Computed values

Calculations on CH adsorbed on Ru(0001) with an I precoverage of 5.9 nm⁻² (surface cell area 1.02 nm²) with RPBE//rev-vdW-DF2 (remark: the same calculation in rev-vdW-DF2 missed its lab check on clean surfaces) yield a formation energy referenced to gas-phase CH₄ and H₂ of 1.44 eV and a coverage-induced change in adsorption energy from the clean surface (positive if weaker) of 0.58 eV.